Q: What does r2SCAN give for Ca3Al2O6 [P1]?
A: The formation enthalpy is -3.2 eV atom⁻¹.
When Ca3Al2O6 (Pa-3) is measured, the formation enthalpy is -3587.8 kJ/mol (298.15 K).

Q: What does r2SCAN give for ThNi2 [Cmmm] (no spin)?
A: The formation enthalpy is -0.4 eV atom⁻¹.

Task: estimate the r2SCAN result for Sr2Rh3Ga9 [C2/c].
Answer: formation enthalpy -0.6 eV atom⁻¹

Q: What does r2SCAN give for Ba2Cu2ZrSe5 [C2/m]?
A: The formation enthalpy is -1.5 eV atom⁻¹.

Task: estimate the r2SCAN+rVV10 result for NaLa(CO3)2 [Pmc21].
Answer: formation enthalpy -2.4 eV atom⁻¹

Task: estimate the r2SCAN result for Y32AlN32 [P-43m] (without spin polarization).
Answer: formation enthalpy -1.9 eV atom⁻¹

Task: estimate the r2SCAN result for BaDy2Te4 [Pnma].
Answer: formation enthalpy -1.8 eV atom⁻¹

Q: What does r2SCAN give for B33 TiNi?
A: The formation enthalpy is -0.4 eV atom⁻¹.
In experiments on TiNi (B2, Pm-3m), the formation enthalpy is -0.351 eV/atom (298.15 K, calorimetry).

Q: What does r2SCAN+U give for Tb3Fe5O12 [Ia-3d]?
A: The formation enthalpy is -2.6 eV atom⁻¹.

Q: What does r2SCAN+rVV10 give for NaScTiO4 [Pmc21]?
A: The formation enthalpy is -3.3 eV atom⁻¹.

Q: What does r2SCAN give for Sc3Hf2Si4 [Pnma]?
A: The formation enthalpy is -0.8 eV atom⁻¹.

Q: What does r2SCAN give for SrCdO2 [Pnma]?
A: The formation enthalpy is -2.1 eV atom⁻¹.

Task: estimate the r2SCAN+rVV10 result for K2AuI [P21/m].
Answer: formation enthalpy -0.9 eV atom⁻¹

Q: What does r2SCAN give for ScTi2Co3 [P4/mmm]?
A: The formation enthalpy is -0.4 eV atom⁻¹.

Q: What does r2SCAN+rVV10 give for RbPt2Se3 [R-3m]?
A: The formation enthalpy is -0.7 eV atom⁻¹.

Q: What does r2SCAN give for Ca2Pt4AlSi3 [P-4m2]?
A: The formation enthalpy is -1.1 eV atom⁻¹.

Task: estimate the r2SCAN result for CaCO3 [P321].
Answer: formation enthalpy -2.4 eV atom⁻¹
Experiment gives CaCO3 (trigonal, R-3c) a formation enthalpy of -1207 kJ/mol.

Task: estimate the r2SCAN result for HfZr2Se6 [P-3m1].
Answer: formation enthalpy -1.6 eV atom⁻¹

Task: estimate the r2SCAN result for La3Co2Al3 [C2/m].
Answer: formation enthalpy -0.3 eV atom⁻¹

Task: estimate the r2SCAN+rVV10 result for Hg3BeS4 [I-42m].
Answer: formation enthalpy -0.4 eV atom⁻¹

Q: What does r2SCAN+rVV10 give for Ba4O3 [R-3m]?
A: The formation enthalpy is -2.4 eV atom⁻¹.

Task: estimate the r2SCAN result for ordered Ba0.5Sr0.5O2 [C2/m].
Answer: formation enthalpy -2.1 eV atom⁻¹

Q: What does r2SCAN give for CsLaP2S6 [P21/c]?
A: The formation enthalpy is -1.2 eV atom⁻¹.

Task: estimate the r2SCAN result for ScIrAl [Pnma].
Answer: formation enthalpy -1.0 eV atom⁻¹

Q: What does r2SCAN+rVV10 give for Y2Ni2Sn [Immm]?
A: The formation enthalpy is -0.6 eV atom⁻¹.

Task: estimate the r2SCAN result for TiAl8C7 [R-3m].
Answer: formation enthalpy -0.3 eV atom⁻¹

Task: estimate the r2SCAN result for Ba2La4CuPtO10 [Cmmm].
Answer: formation enthalpy -2.9 eV atom⁻¹

Task: estimate the r2SCAN result for KPO3 [Pnma].
Answer: formation enthalpy -2.4 eV atom⁻¹
Experiment gives KPO3 (monoclinic, P21/c) a formation enthalpy of -1246 kJ/mol.

Task: estimate the r2SCAN result for ScMg2Ag [Fm-3m].
Answer: formation enthalpy -0.1 eV atom⁻¹

Q: What does r2SCAN give for Rh2O3(II)?
A: The formation enthalpy is -0.9 eV atom⁻¹.
Experiment gives Rh2O3 (phase not stated) a formation enthalpy of -91.5 kcal/mol (298 K).

Task: estimate the rev-vdW-DF2 result for 2H-MoSe2.
Answer: formation enthalpy -0.7 eV atom⁻¹
Measurements on it find a formation enthalpy of -234.4 kJ/mol, or -0.8098 eV/atom (298 K, fluorine combustion calorimetry).

Task: estimate the r2SCAN+rVV10 result for CuMgInTe3 [I-42d].
Answer: formation enthalpy -0.5 eV atom⁻¹